Computed values

## BaAg<sub>2</sub>F<sub>8</sub> [I422, no. 97], V<sub>Ag</sub><sup>0</sup> defect, 33 atoms/cell
PBE0-1/3 results
calculated highest occupied to lowest unoccupied eigenvalue gap: 2.860 eV
total spin moment per cell: 3 Bohr magnetons
largest single-site spin moment (m<sub>max</sub>): 0.743 Bohr magnetons

## Ba<sub>4</sub>SnSi<sub>2</sub>Ge<sub>9</sub> [Cm, no. 8]
r2SCAN meta-GGA results
remark: doubtful: it includes the strain energy of another functional's geometry
heat of formation: -0.27 eV per atom

## Ba<sub>3</sub>ScFe<sub>2</sub>O<sub>9</sub> [P-3m1, no. 164], V<sub>Fe</sub><sup>0</sup> defect, 30 atoms/cell
r2SCAN meta-GGA results
avg. 1NN radial relaxation around the defect (+ outward, − inward): 0.269 Å
maximum host-atom displacement: 0.295 Å

## Ga4AlSb5 [I-4], (100) surface, 9.7 Å film
r2SCAN meta-GGA results
EA: 4.23 eV

## W<sub>3</sub>Rh<sub>5</sub> [Amm2, no. 38], V<sub>Rh</sub><sup>0</sup> defect (site 3 of 3), 32 atoms/cell
DFT (PBEsol) results
DOS near E<sub>F</sub> (about ±0.4 eV): 0.792 states/eV per atom

## Sr<sub>4</sub>PtAg [P4/mmm, no. 123], Pt<sub>i</sub><sup>0</sup> defect, 24 atoms per supercell, pure elements as reference
r2SCAN+SOC results
remark: doubtful: it includes the strain energy of another functional's geometry
formation energy: -1.95 eV

## AgCu3 [R-3m], (11-20) surface, 6.6 Å film
BEEF-vdW results
remark: doubtful
DOS near E<sub>F</sub> (about ±0.2 eV): 0.257 states/eV per atom

## Al<sub>4</sub>TiO<sub>8</sub> [C2/m, no. 12], Zn<sub>Al</sub> defect (4-fold site), 1 of 12 replaced
HSE06 hybrid DFT results
calculated max. energy gap near E<sub>F</sub>: 3.276 eV
calculated highest occupied to lowest unoccupied eigenvalue gap: 0.528 eV
total spin moment per cell: 1 Bohr magnetons
largest single-site spin moment (m<sub>max</sub>): 0.327 Bohr magnetons

## Mg<sub>2</sub>PdAu<sub>4</sub>Zn [P4/mmm, no. 123], Pd<sub>Au</sub><sup>0</sup> defect, 32 atoms per supercell, pure elements as reference
r2SCAN meta-GGA results
remark: doubtful
formation energy: -0.30 eV

## Mg4Sc5Al [P4/mmm], Cd substituting for Mg (14-fold site), 1 in 16
r2SCAN meta-GGA results
substitutional energy: -0.58 eV

## U2Co3Si [P63/mmc], Ni substituting for Co, 16.7% Ni
DFT-LDA results
remark: doubtful
total spin moment per cell: 0.000 Bohr magnetons
largest single-site spin moment (m<sub>max</sub>): 0.000 Bohr magnetons

## Ca<sub>2</sub>AgAl<sub>7</sub> [P4mm, no. 99], Li<sub>Ag</sub> defect, 1 of 4 replaced
DFT (PBEsol) results
DOS near E<sub>F</sub> (about ±0.4 eV): 0.264 states/eV per atom